Crystal  Space group  Theory  Formation energy [eV/atom]
ScInS2  R3m  PBEsol  -1.3